Simulation summary

- Rb2As2SSe3 [#1], lead dopant on an arsenic site (site 1 of 2), 1 out of 8: HSE calculated widest DOS gap near the Fermi level EF 1.367 eV, calculated HOMO-LUMO gap 1.000 eV, net magnetic moment of the simulation cell (spin only) 1 Bohr magnetons, largest local magnetic moment (spin contribution) 0.196 Bohr magnetons
- anticotunnite Li2O: vdW-DF-cx calculated widest DOS gap near the Fermi level EF 5.846 eV, calculated HOMO-LUMO gap 5.846 eV; vs expt.: Li2O (Fm-3m): band gap = 8.0 eV (single crystal)